Q: What does PET-MAD-S 1.6 (machine-learned potential) give for CdZn4Se3Te2 (R3m)?
A: The softest optical mode frequency at q = 0 (negative if unstable) is 26.26 cm⁻¹.

Task: estimate the r2SCAN meta-GGA result for CdZnSe2 (P-4m2) (+1% biaxial strain in the (001) plane).
Answer: unit cell dimension a 4.189 angstrom, c lattice constant 5.887 angstrom, density 5.396 g/cc, mean nearest-neighbour distance 2.522 angstrom, shortest Se–neighbor distance in the first coordination shell 2.481 angstrom and d_max from Se to its first coordination shell 2.645 angstrom

Q: What does SevenNet-0 (machine-learned potential) give for Ag8SeF6 (R-3) (remark: without LO-TO splitting)?
A: The highest-frequency Γ mode without LO–TO splitting is 285 cm⁻¹.

Task: estimate the PET-MAD-S 1.6 (machine-learned potential) result for Al2BPAs2 (P3m1).
Answer: polycrystalline shear modulus in the Voigt-Reuss-Hill approximation 51.77 GPa, modulus of elasticity (Hill average) 128.5 GPa, elastic stiffness c11 141.4 GPa, elastic stiffness c12 45.27 GPa, elastic stiffness c13 42.74 GPa and elastic stiffness c33 209.6 GPa

Task: estimate the GGA-PBEsol result for AuF (I41/amd).
Answer: incompressibility 26 GPa

Q: What does HSE03 give for Ni4CaS6O2 (R-3m) (remark: doubtful)?
A: The mean atomic volume is 18.8 Å^3/atom.

Q: What does PET-OMat-S (machine-learned potential) give for IrNi3La4 (Pm)?
A: The polycrystalline shear modulus in the Voigt-Reuss-Hill approximation is 10.83 GPa, the modulus of elasticity (Hill average) is 30.03 GPa, the largest normal-mode wavenumber at the simulation cell's Brillouin-zone center is 248.4 cm⁻¹, the ΔE_mix vs. R-3m LaIr and R-3m LaNi is -2.746 meV/atom, the isotropic Poisson ratio (VRH) is 0.387 and the polycrystalline P-wave velocity is 2.899 km/s.

Q: What does r²SCAN+SOC give for ZnSn2Pb2Te5 (P3m1) (remark: doubtful)?
A: The electron effective mass is 0.30 m₀.

Q: What does r²SCAN+rVV10 give for Sn4NiCo (R-3m)?
A: The mean atomic volume is 19.3 Å^3/atom.

Q: What does HSE06 hybrid DFT give for AlSb (P42/mnm)?
A: The calculated bandgap is 1.35 eV.
Experimentally, AlSb (zincblende, F-43m) has a band gap of 1.6 eV (0 K).

Q: What does r2SCAN meta-GGA give for Hf2VS2Se4 (C2) (on the lattice of SnHf2S2Se4)?
A: The total magnetic moment per atom is 0.12 μB/atom.

Task: estimate the PET-OMat-S (machine-learned potential) result for AgCuMnSiTe4 (I-4).
Answer: E_form -0.09 eV per atom

Q: What does GGA-PBEsol give for InGa5As6 (P31m)?
A: The softest optical mode frequency at q = 0 (negative if unstable) is 50.27 cm⁻¹.

Q: What does r2SCAN meta-GGA give for NaIn2GaI4 (P2/m) (-0.75% uniaxial strain along [001])?
A: The strain energy per atom is 0.094 meV/atom and the uniaxial tensile stress (negative in compression) is -0.104 GPa.

Q: What does r²SCAN+SOC give for Zn5S4Te (I-4m2) (remark: doubtful: it includes the strain energy of another functional's geometry)?
A: The E_form is -0.87 eV per atom.

Task: estimate the r2SCAN meta-GGA result for ZnAuCsSe2 (Cmme) (+1.12% shear strain between [001] and [100]) (remark: without LO-TO splitting).
Answer: highest-frequency Γ mode without LO–TO splitting 227 cm⁻¹

Q: What does r2SCAN meta-GGA give for GaSb (+2% biaxial strain in the (001) plane)?
A: The mean atomic volume is 29.5 Å^3/atom.

Task: estimate the r2SCAN meta-GGA result for In2SnTeO8 (Cmmm).
Answer: softest optical mode frequency at q = 0 (negative if unstable) 95.85 cm⁻¹

Task: estimate the LDA+U result for Hf2SnSiO8 (Cmm2).
Answer: hole effective mass mh* harmonically averaged over directions 1.893 m₀

Q: What does GGA-PBEsol give for AlIn2Se2O2 (C2/m)?
A: The E_form is -1.13 eV per atom.

Q: What does GGA-PBEsol give for ZnAgCuSiS4 (I-4) (remark: without LO-TO splitting)?
A: The highest-frequency Γ mode without LO–TO splitting is 490 cm⁻¹.

Q: What does vdW-DF give for SnMnCu2SSe3 (Cm)?
A: The density of states within about 0.2 eV of the Fermi energy is 0.098 states/eV per atom, the spin polarization near the Fermi level is 21.09 % and the maximum site-projected spin moment is 4.307 μB.

Task: estimate the GGA-PBEsol result for Ta2ZrC (Cmmm) (-1% biaxial strain in the (001) plane).
Answer: softest optical mode frequency at q = 0 (negative if unstable) 110.2 cm⁻¹

Task: estimate the r2SCAN meta-GGA result for AlGaB2N4 (Amm2).
Answer: mean atomic volume 8.2 Å^3/atom